DFT results

Calculations on a Cl atom (in ClHSi; bonded to Si) of reacted SiH2Cl2 (split into ClH2Si (on Co and Si) and Cl (on Co and Si)) on pristine CoSi₂(111) terminated by a complete Si–Co–Si triple layer (at a coverage of 0.91/nm²) with r²SCAN+rVV10 (remark: other products may be lower) yield a bond length Cl-Si of 2.06 Å and a height above the adsorbate-free surface's top heavy atom of 3.1 Å.

With RPBE//rev-vdW-DF2, we obtain for C14 TiZn₂ (remark: not checked against measurements) a harmonic free energy of formation at 200 °C of -0.160 eV/atom, a harmonic free energy of formation at 300 °C of -0.154 eV/atom and a harmonic free energy of formation at 400 °C of -0.148 eV/atom.

Calculations on the oxidation of a model Si(100) site by H₂O₂ in water (Si-Si bond of SiHF-Si, edge of a Si10 cage with H caps) (3 additional explicit water molecules, 1 M etchant, stepwise oxidation) with r²SCAN-D4/SMD//B3LYP-D4 (remark: this method missed its lab check; the change with temperature is unreliable) yield a log10 of the Eyring rate per bond in s⁻¹ (80 °C, 1 mol/L of etchant) of 5.0.

With r²SCAN+rVV10, we obtain for P42/nmc tetragonal ZrO₂, Cd on 9.38% of cation sites, compensating O vacancies on 4.69% of O sites (fully relaxed, single Zr₂₉Cd₃O₆₁ SQS) (remark: the tetragonal cell is distorted, and is tetragonal only on average) a mean Bader charge of Cd of 1.35 e, a mean Bader charge of Zr of 2.69 e and a mean Bader charge of O of -1.35 e.

Calculations on the point defect P_Si in zircon-type hafnium(IV) silicate (charge -1, Cs symmetry, atom: the defect's P, with 3 O and 1 Si as neighbours) with PBEsol at r²SCAN's lattice yield a single-atom (Einstein) wavenumber (stiffest axis, with all other atoms held) of 707 cm-1.

With r2SCAN, we obtain for a Ga atom (bonded to 4 O at 1.83 to 1.88 Å) in amorphous InGaZnO₄ with a low mass density of 5.24 g cm⁻³ (melt-quench model no. 5, without defects) (remark: such values missed their lab check; a learned potential made the glass) a quadrupole coupling C_Q of ⁷¹Ga of -21.6 MHz and a field-gradient asymmetry η of 0.47.

With transition-state theory on rev-vdW-DF2//r²SCAN+rVV10, we obtain for the reaction HfCl4 → HfCl3* + Cl* at a full inhibitor layer of pivalic acid (bound by tBuCOOH → C5H9O2* + ½ H2; 3.4 per nm²), less one molecule per cell, on bare (111) face of copper (supercell area 1.48 nm², p_gas = 10 Pa) (remark: not checked against measurements; the inhibitors move aside, over an unknown barrier; with estimated vibrations) a Arrhenius activation energy of the reaction from the adsorbed state (250 °C) of 0.47 eV, a log10 of the rate constant of the reaction from the adsorbed state in s⁻¹ (250 °C) of 8.6, a log10 of the reverse rate constant in s⁻¹ (250 °C) of 9.0 and a log10 of the forward rate per site in s⁻¹, ignoring the reverse reaction (250 °C) of 4.1.

Calculations on Nb at the coincidence boundary between Mo (110) and Ru (0001) (substituting on the most open Mo site, one solute atom per 1.05 nm², matched at 15:16 surface cells, rotated by 24.7°, Ru strained by 3% and 0.9%) with r2SCAN (remark: not checked against measurements; an idealized interface, with no sites tried inside the Ru) yield a segregation energy from a substitutional site in bulk Mo (negative if bound) of -0.08 eV.

With LDA, we obtain for Mg-Hf co-doped h-BN-like GaN (25% Mg, 25% Hf of cation sites), constrained to be planar (fully relaxed, single Ga₂₄Mg₁₂Hf₁₂N₄₈ SQS) (remark: not checked against measurements) an energy relative to the wurtzite phase of 100.6 meV per formula unit.

Calculations on Be_Sn defect in a free-standing 1T-SnS₂ monolayer with dielectric-dependent range-separated hybrid r²SCAN (remark: such values missed their lab check) yield a transition level above valence band (0/-2) of 2.71 eV, a transition level below conduction band (0/-2) of 0.87 eV and a transition level relative to the vacuum level (0/-2) of -5.32 eV.

With PBEsol, we obtain for Pt on C's site in 4H-SiC in P63mc (4H polytype, quasi-cubic (k) C site, charge +2) (remark: from a small supercell, whose images affect the defect strongly) an on-site force constant of Pt (softest direction) of 19.3 eV/Å², an on-site force constant of Pt (intermediate direction) of 19.3 eV/Å² and an on-site force constant of Pt (stiffest direction) of 21.8 eV/Å².

With harmonic transition-state theory on rev-vdW-DF2, we obtain for the decomposition of surface-bound HCOOH to surface-bound HCOO and H on Mo(110) with 5.3 coadsorbed Cl atoms per nm² (surface cell area 1.12 nm²) (remark: this method missed its lab check on clean surfaces' barriers; the layer rearranges into a higher form than its reference, and a lower one may exist; the barrier may be too high, as the path starts above the reactants' lowest state) a log10 of the forward rate constant in s⁻¹ (200 °C) of 9.5, a log10 of the forward rate constant in s⁻¹ (300 °C) of 10.3, a log10 of the forward rate constant in s⁻¹ (400 °C) of 10.9 and a log10 of the backward rate constant in s⁻¹ (300 °C, per site at unit coverages) of -1.7.

With HSE06-D3(BJ)//r²SCAN+rVV10, we obtain for the reaction SiCl3* + H* → SiCl2* + HCl(g) (elimination from an adsorbed fragment; the group's Cl leaves with the other site's H, and its Si atom bonds to that site) at neighbouring atoms of two dimers in one row (Ge-SiCl3 and Ge-H) on 2×1-reconstructed Si(001), otherwise H-terminated (2.36 nm² surface cell) (remark: not checked against measurements) a reaction energy (to the separated products) of 1.89 eV, a reaction energy (to the adsorbed products, before desorption) of 1.65 eV and a desorption energy of the gaseous product of 0.24 eV.

With PBE0-D3(BJ), we obtain for the gas-phase reaction GaMe2(CH2Ph) → GaMe2 + CH2Ph (remark: not checked against measurements) a bond dissociation enthalpy at 298 K of 254.7 kJ/mol and a reaction entropy at 298 K and 1 bar of 172 J/(mol K).

With ωB97M(2)//PBE0-D3(BJ), we obtain for the gas-phase reaction MoO2Br2 → MoO2Br + Br a bond dissociation enthalpy at 298 K of 354.9 kJ/mol.

With rev-vdW-DF2, we obtain for the band of the wag of NH2 bonded to Si (mixed with the Si-N stretch of NH2 bonded to Si; 3 modes per cell) at the reacting site before the step N-H* + SiMe3(NMe2) → N-SiMe3* + HNMe2 on Si(100)-(2×1), with one NH2 and one H on each dimer, and every NH2 on the same side of the row (1.2 nm² cell) (remark: less sure, as it couples to atoms that were held) a harmonic wavenumber (intensity-weighted mean) of 518 cm-1.

Calculations on gaseous Al(CH3CH(CH3)O)(N(CH3)2)2 (10 Pa mixed with 100 Pa of N₂) with unimolecular rate theory on r²SCAN-D4//PBE0-D3(BJ) (remark: the same calculation in ωB97M-V missed its lab check on main-group rates) yield a log10 of the total one-step unimolecular decomposition rate in s⁻¹ (100 °C) of -6.4, a log10 of the total one-step unimolecular decomposition rate in s⁻¹ (200 °C) of -2.2, a log10 of the total one-step unimolecular decomposition rate in s⁻¹ (300 °C) of 0.6, a log10 of the total one-step unimolecular decomposition rate in s⁻¹ (400 °C) of 2.5 and a temperature at which the total one-step unimolecular decomposition rate reaches 0.01 s⁻¹ of 205 °C.

With r²SCAN with semicore states, we obtain for the 48 Ga atoms in amorphous In-Ga-Zn oxide (In:Ga:Zn = 1:4:1) (defect-free, quenched sample 1) (remark: such values missed their lab check; a learned potential made the glass) a mean size of the quadrupole coupling C_Q of ⁷¹Ga (over all) of 17.4 MHz, a mean size of the quadrupole coupling C_Q of ⁷¹Ga (over the 30 bonded to 4 O) of 17.1 MHz, a mean size of the quadrupole coupling C_Q of ⁷¹Ga (over the 15 bonded to 5 O) of 19.4 MHz and a mean size of the quadrupole coupling C_Q of ⁷¹Ga (over the 3 bonded to 6 O) of 11.1 MHz.

Calculations on the solution-phase reaction HF + GeH(GeH₃)₃ → GeF(GeH₃)₃ + H₂ (solvent: water) (1 M undissociated species in pure water, implicit solvent only) with ωB97M-V/C-PCM//B3LYP-D4 (remark: checked against only a few measurements) yield a Gibbs energy of reaction at 25 °C of -21.1 kJ/mol.

With transition-state theory on r²SCAN+rVV10, we obtain for the reaction N-HfCl3* + NH3 → N-HfCl2(NH2)* + HCl (co-reactant's ligand exchange; following N-H* + HfCl4 → N-HfCl3* + HCl; the grafted Hf is bonded to one N and three NH2 of the surface) on β-Si₃N₄(0001) bearing 6.0 NH₂ groups and 6.0 NH groups per nm² (1.50 nm² surface cell) (remark: this method missed its lab check on barriers; the products lie above the transition state) a log10 of the rate constant of crossing the barrier in s⁻¹ (from the adsorbed state, 300 °C) of -0.8 and a log10 of the rate constant of crossing the barrier in s⁻¹ (from the adsorbed state, 400 °C) of 1.0.

Calculations on an O atom (bonded to 1 In and 3 Zn at 1.92 to 2.21 Å) in a-InZnO (In:Zn = 1:1) (melt-quench model no. 4, without defects) with HSE06 on r²SCAN geometries (remark: such values missed their lab check; a learned potential made the glass) yield a quadrupole coupling C_Q of ¹⁷O of 2.82 MHz.

With r²SCAN+rVV10, we obtain for atomic fluorine adsorbed on the GaN(101̄0) surface with one NH₂ on each topmost Ga atom and one H on each topmost N atom (surface coverage 1.01 /nm²) (remark: at best metastable, as a reacted form is lower in r2SCAN+rVV10) a deformation energy of the surface of 1.67 eV, an interaction energy of the deformed adsorbate and surface of -4.14 eV, a nonlocal dispersion term of the adsorption energy of -0.08 eV, a zero-point energy change on adsorption of 0.04 eV and a highest harmonic wavenumber of the adsorbate of 247 cm-1.

Calculations on hcp-Ru STGB (202̄1)[12̄10] with Zn solute (one impurity atom per 0.72 nm²) with RPBE (remark: only its sign in r2SCAN was checked against measurements) yield a Rice-Wang change in the work of separation per solute atom (negative if embrittling) (solute at its most stable site on either fracture surface) of -0.80 eV.

With transition-state theory on optB88-vdW//r²SCAN+rVV10, we obtain for the reaction Ru(C6H6)(chd) → Ru(C6H6)* + chd (Ru(C6H6)(chd) = (benzene)(1,3-cyclohexadiene)ruthenium) at a full inhibitor layer of bis(dimethylamino)dimethylsilane (bound by SiMe2(NMe2)2 + H* → SiC4H12N* + C2H7N; 2.1 per nm²) on a-SiO₂ with a surface OH coverage of 4.1 per nm² (supercell area 1.45 nm², p_gas = 10 Pa) (remark: not checked against measurements; from a constrained structure, not a true saddle; includes a rearrangement of the surface; one patch of a glass that a learned potential made; the constraint may raise the top; the products lie above the transition state; the slab has a lower form; with estimated vibrations) a log10 of the rate constant of the reaction from the adsorbed state in s⁻¹ (250 °C) of -19.8.

With optB88-vdW//rev-vdW-DF2, we obtain for the CH₃NCH₂CHN(CH₃)CH₃ adsorbate on the Ni/Si-terminated NiSi(111) facet (remark: the same calculation in rev-vdW-DF2 missed its lab check) a formation energy (against CH4(g), NH3(g) and H2(g)) of 3.08 eV.

With ωB97M-V//ωB97X-D3(BJ), we obtain for gaseous Sn(NHMe) (name: (methylamido)tin) (remark: not checked against measurements) an adiabatic ionization energy of 6.45 eV.

With r²SCAN+rVV10, we obtain for the reaction Ge-H* + AlMe3 → Ge-AlMe2* + CH4 (ligand exchange on a hydrogen-ended surface) on H-saturated Ge(100)-(2×1) dimer surface, one H per dimer atom (1.28 nm² surface cell) (remark: not checked against measurements) an adsorption energy before reaction (negative if bound) of -0.58 eV, a reaction energy (from the separated reactants to the separated products) of -0.94 eV, a reaction energy (from the separated reactants to the adsorbed products, before desorption) of -1.17 eV and a desorption energy of the gaseous product of 0.23 eV.

Calculations on an O vacancy with added 2 H near the interface of amorphous Al2O3 on amorphous InGaZn4O7 (0.4 Å into the amorphous Al2O3 from interface 2) with TASK (remark: one site in one model; includes a wider rearrangement of the stack; the same calculation in HSE06 missed its lab check) yield a transition level above valence band of amorphous InGaZn4O7 (+2/0) of 2.25 eV.

Calculations on Br₃GaLa₃ in Pm3̄m, No. 221 (relaxed using the r2SCAN functional) with r²SCAN + spin-orbit coupling (remark: without dispersion, so weakly bound layers or chains may lie too far apart) yield a mean Fermi velocity of 5.51 ×10⁵ m/s.

With LAK on r²SCAN geometries, we obtain for an O atom (bonded to 4 Zn; 2.83 Å from the defect) at an O vacancy holding two H (charge 0; as two H on metals; the missing O was bonded to 2 Ga and 1 Zn; nearest metals Zn at 1.9 Å, Ga at 1.9 Å, Ga at 2.1 Å, Ga at 3.0 Å and Ga at 3.1 Å) in amorphous indium gallium zinc oxide with an atomic ratio of In:Ga:Zn = 1:1:4 (remark: such values missed their lab check; a learned potential made the glass; includes a lasting rearrangement of the glass; the sign means little, as η is near 1) a quadrupole coupling C_Q of ¹⁷O of -1.22 MHz.

Calculations on substitutional H (H_Si) in the off-centre configuration in PtSi (platinum monosilicide) in Pnma, No. 62 with RPBE (remark: not checked against measurements; the crystal distorts easily, so it may depend on the cell) yield a formation energy relative to that of H's most stable site (extreme Pt-rich limit, where a native defect costs no energy) of 0.00 eV, a formation energy relative to that of H's most stable site (extreme Si-rich limit, where a native defect costs no energy) of 0.31 eV and a formation energy relative to that of H's most stable site (chemical potentials midway between their two extremes) of 0.00 eV.

Calculations on the point defect H_Se in α-germanium(II) selenide with HSE06 (remark: this method missed its lab check) yield a transition level above valence band (+1/-1) of 0.77 eV and a transition level below conduction band (+1/-1) of 0.60 eV.